Calculated properties

Ti10Al3Sb3 (P-62m), Sn substituting for Sb, 1 in 6 / r2SCAN+SOC / substitution energy: 0.6 eV
tetragonal Nb3MoRu2 (P4/mmm, #123), neutral missing Ru atom (v_{Ru}), 24-atom supercell, referenced to the pure elements / PET-OMat-S (machine-learned potential) / formation energy: 1.8 eV
ZrPd2In, (110)-oriented film, t ≈ 7 Å, outermost In atoms replaced with Al / HSE06 (remark: doubtful) / density of states within about 0.2 eV of the Fermi level: 0.421 states/eV per atom
tetragonal Y3Pd12Bi (P4/mmm, #123), neutral missing Pd atom (v_{Pd}) (site 5 of 5), 32-atom supercell, referenced to the pure elements / mBEEF (remark: doubtful: it includes the strain energy of another functional's geometry) / formation energy: 1.1 eV